We ran r²SCAN+rVV10 on fcc Au (110) deposited on cubic CsPbBr$_3$ (110), coincidence cell 2 (remark: this method failed a lab check: work of separation) and found that its work of separation is 0.576 J/m².
When Fm-3m BaO(100) on P-4m2 Ga2AsP(001) [zincblende (100)] is calculated with r²SCAN+rVV10 with HSE06 band edges, the valence offset (film less substrate) is -2.05 eV and the conduction offset (film less substrate) is -0.580 eV.